| crystal | space group | theory | result |
|---|---|---|---|
| Ge4Se7F2 | C2 | HSE06+D3 | calculated minimum direct energy gap 2.88 eV; calculated energy gap including spin-orbit interaction 2.72 eV; calculated density 4.57 g cm⁻³; energy relative to competing phases 32 meV per atom |
| sodium tin iodide (NaSn2I5) | Pbam | HSE06+D3 | calculated minimum direct energy gap 2.34 eV; calculated energy gap including spin-orbit interaction 2.06 eV; calculated density 5.22 g cm⁻³; energy relative to competing phases 39 meV per atom |
| zinc beryllium oxide (ZnBe4O5) | Cmc2_1 | HSEsol | calculated minimum direct energy gap 6.77 eV; calculated density 4.01 g cm⁻³; energy relative to competing phases 43 meV per atom |
| nickel iron oxide (Ni6Fe2O9) | R-3 | HSE06 | calculated minimum direct energy gap 3.32 eV; calculated density 6.19 g cm⁻³; energy relative to competing phases 49 meV per atom |